DFT results

Calculations on a neutral Sr interstitial in SrNiTeO6 in P312 (27-atom cell) with DFT (PBEsol) yield a largest displacement of a host atom of 0.456 Å. With DFT (r2SCAN), we obtain for a neutral C interstitial in Nb14WPt in Cmmm (32-atom cell) a largest displacement of a host atom of 0.374 Å. Calculations on a neutral H interstitial in MgHfRhGa in F-43m (32-atom cell) with DFT (r2SCAN) yield a largest displacement of a host atom of 0.261 Å. Calculations on the neutral oxygen interstitial (O_i) in tetragonal Ga2N4SnZn in I-4, No. 82 (40-atom cell) with DFT (r2SCAN) yield a largest displacement of a host atom of 0.562 Å.